Computed values

Q: What does MACE-MPA-0 (machine-learned potential) give for IrPd2NiSi4 [Pm]?
A: The B0 is 161 GPa.

Q: What does HSEsol give for Mg₂Ir₄InGe₃ [P-4m2] (remark: doubtful)?
A: The DOS within ~0.2 eV of EF is 0.228 states/eV per atom.